DFT results

compound, space group, case, theory, remark, result, observed
single Y atom adsorbed on a suspended h-BN monolayer, -, -, r2SCAN+rVV10 + SOC, the electrons may not be bound; such values missed their lab check, (0/1-) defect level above the top of the valence band 4.81 eV; ε(0/-1) − E_vac -1.24 eV, -
anatase TiO2, I41/amd, interstitial Ru, HSE, a lower state may be missing; less sure for a partly filled d or f shell; the host's gap is unsure; the guest may have taken a host atom's site; this method missed its lab check, (5+/4+) defect level above the top of the valence band 1.67 eV; (5+/4+) defect level below the bottom of the conduction band 2.01 eV; (4+/3+) defect level above the top of the valence band 2.14 eV; (4+/3+) defect level below the bottom of the conduction band 1.54 eV, -
indium gallium zinc oxide, P2/m, "Ir on the Ga site, ordered cations, ground-state configuration in each charge state", r²SCAN, not checked against measurements, "(1+/0) defect level above the top of the valence band 1.39 eV; shift per unit pressure of the (+1/0) defect level measured from the valence band edge, ET − EV -8 meV/GPa; linear pressure coefficient of E_CBM − ε(+1/0) 27 meV/GPa", -
wurtzite GaN, P63mc, "Li on Ga's site, in its lowest form at each charge", r²SCAN, not checked against measurements, "(0/1-) defect level above the top of the valence band 0.33 eV; shift per unit pressure of the (0/-1) defect level measured from the valence band edge, ET − EV 0 meV/GPa; linear pressure coefficient of E_CBM − ε(0/-1) 35 meV/GPa", "GaN (wurtzite, P63mc): defect level above the valence band = 0.75 eV (for Li, acceptor, Ga site)"
indium(III) phosphide, -, Sb on the In site, DD-RSH-CAM, -, (2+/1+) defect level above the top of the valence band 0.92 eV; (2+/1+) defect level below the bottom of the conduction band 0.53 eV; (1+/0) defect level above the top of the valence band 1.24 eV; (1+/0) defect level below the bottom of the conduction band 0.21 eV, -
interstitial O in amorphous In-Ga-Zn oxide (In:Ga:Zn = 2:1:3), -, "at a site where it rests at charge 0 as a peroxide ion, with O bonded to In at 2.09 Å, In at 2.19 Å, and O bonded to In at 2.20 Å, Zn at 2.24 Å", HSE, "a learned potential made the glass; not checked against measurements, and a related check on crystals missed; one site in one model", (0/2-) defect level above the top of the valence band 1.34 eV, -
alpha-quartz silicon dioxide, P3₂21, "Ge on the Si site, μ_tot(q = 0) = 0 μB, μ_tot(q = -1) = 1 μB", HISS, the same atoms are lower as another defect; this method missed its lab check, (0/1-) defect level above the top of the valence band 8.18 eV; (0/1-) defect level below the bottom of the conduction band 0.79 eV, -
aluminium nitride, -, Re on the Al site, HSE, "spin-orbit coupling matters here, and is left out; less sure for a partly filled d or f shell; a charge may not be stable; the host's gap may be too narrow", (4+/3+) defect level above the top of the valence band 0.13 eV; (4+/3+) defect level below the bottom of the conduction band 5.47 eV, -
4H-carborundum, P6₃mc, "defect pair of O in an interstitial position and the C self-interstitial, minimum-energy configuration at every charge state", r²SCAN, not checked against measurements, "(1+/0) defect level above the top of the valence band 1.60 eV; shift per unit pressure of the (+1/0) defect level measured from the valence band edge, ET − EV -4 meV/GPa; linear pressure coefficient of E_CBM − ε(+1/0) 6 meV/GPa", -
diamond cubic Si, Fd-3m, Cl on Si's site, r2SCAN with HSE06 band edges, a charge may not be stable, (2+/1+) defect level above the top of the valence band 0.21 eV; (2+/1+) defect level below the bottom of the conduction band 0.93 eV, -
rhombohedral lanthanum aluminum oxide, -, Pt in an interstitial position, G0W0@r2SCAN + r2SCAN relaxation energies, "a lower state may be missing; spin-orbit coupling matters here, and is left out; less sure for a partly filled d or f shell; r2SCAN misplaces the host's 4f levels; the host's gap may be too narrow; not converged with the cell's size; not checked against measurements", (2+/0) defect level above the top of the valence band 3.55 eV, -
silicon carbodiimide nitride, Aea2, H in an interstitial position, r2SCAN with HSE06 band edges, a lower state may be missing; the host's gap may be too narrow, (1+/1-) defect level above the top of the valence band 2.78 eV; (1+/1-) defect level below the bottom of the conduction band 3.00 eV, -
alpha-aluminium oxide, -, Ta on the Al site, HSE, "spin-orbit coupling matters here, and is left out; less sure for a partly filled d or f shell; the host's gap may be too narrow", (2+/1+) defect level above the top of the valence band 4.41 eV; (2+/1+) defect level below the bottom of the conduction band 3.70 eV; (1+/0) defect level above the top of the valence band 5.50 eV; (1+/0) defect level below the bottom of the conduction band 2.61 eV; (0/1-) defect level above the top of the valence band 6.74 eV; (0/1-) defect level below the bottom of the conduction band 1.37 eV, -
ferroelectric orthorhombic hafnium dioxide, -, As on the Hf site, DD-RSH-CAM, this method missed its lab check, (1+/1-) defect level above the top of the valence band 3.31 eV; (1+/1-) defect level below the bottom of the conduction band 3.80 eV, -
monoclinic arsenic(III) selenide, P2₁/c, "F on the Se site, Wyckoff position 4e, coordinated by 2 As at 2.41 Å on average", G0W0@r2SCAN + r2SCAN+rVV10 relaxation energies, not converged with the cell's size; not checked against measurements, (0/1-) defect level above the top of the valence band 1.20 eV, -
wurtzite InN, P63mc, interstitial H, HSE06 + a hydrogenic model with r2SCAN's band mass, an unsure finite-size correction; this method missed its lab check, (1+/0) defect level above the top of the valence band 0.68 eV; (1+/0) defect level below the bottom of the conduction band 0.00 eV, -
H adsorbed on free-standing monolayer 1T-ZrS₂, -, -, r2SCAN+rVV10, depends on the cell's size; the carrier is lower when delocalised; the same atoms are lower as another defect; such values missed their lab check, (0/1-) defect level above the top of the valence band 1.95 eV; (0/1-) defect level below the bottom of the conduction band -0.41 eV; ε(0/-1) − E_vac -4.85 eV, -
cubic yttrium(III) oxide, -, B on the O site, r2SCAN with HSE06 band edges, the carriers may be the host's own; a charge may not be stable; the host's gap may be too narrow, (1-/2-) defect level above the top of the valence band 5.21 eV; (1-/2-) defect level below the bottom of the conduction band 0.44 eV, -
baddeleyite (zirconium oxide), -, "Ir on the Zr site, minimum-energy configuration at every charge state", DD-r2SCAN, not checked against measurements, "(0/1-) defect level above the top of the valence band 3.00 eV; shift per unit pressure of the (0/-1) defect level measured from the valence band edge, ET − EV 17 meV/GPa; linear pressure coefficient of E_CBM − ε(0/-1) -15 meV/GPa", -
in-plane V_Te–V_Te complex in freestanding single-layer 2H-MoTe₂, -, -, r2SCAN+rVV10 + SOC, such values missed their lab check, (1+/0) defect level above the top of the valence band -0.20 eV; (1+/0) defect level below the bottom of the conduction band 1.24 eV; ε(+1/0) − E_vac -5.15 eV; (0/1-) defect level above the top of the valence band 0.57 eV; (0/1-) defect level below the bottom of the conduction band 0.47 eV; ε(0/-1) − E_vac -4.38 eV, -
tungstenite (tungsten disulphide), P6₃/mmc, Cd on the W site, G0W0@r2SCAN + r2SCAN+rVV10 relaxation energies, a doubtful quasiparticle; not converged with the cell's size; not checked against measurements, (1-/2-) defect level above the top of the valence band 1.18 eV, -
beta-trisilicon tetranitride, -, Hf on the Si site, r2SCAN with HSE06 band edges, "spin-orbit coupling matters here, and is left out; less sure for a partly filled d or f shell; a charge may not be stable; an unsure finite-size correction; the carriers may be the host's own; the host's gap may be too narrow", (2-/4-) defect level above the top of the valence band 5.59 eV; (2-/4-) defect level below the bottom of the conduction band 0.18 eV, -
ordered Hf₀.₅Zr₀.₅O₂, P-1, "Si in an interstitial position, atomically ordered alloy", G0W0@r2SCAN + r2SCAN relaxation energies, a lower state may be missing; an unsure finite-size correction; the host's gap may be too narrow; not converged with the cell's size; not checked against measurements, (4+/2+) defect level above the top of the valence band 3.67 eV, -
β-gallia, -, Ni in an interstitial position, DD-RSH-CAM, a lower state may be missing; less sure for a partly filled d or f shell; the host's gap may be too wide; this method missed its lab check, (2+/1+) defect level above the top of the valence band 4.89 eV; (2+/1+) defect level below the bottom of the conduction band 0.86 eV, -